[LDA (VWN)] Heusler ZrNi2Ga (Fm-3m, #225), (110) surface, 6.4 Å film (remark: doubtful: it includes the strain energy of another functional's geometry): specific surface energy = 1.90 J/m²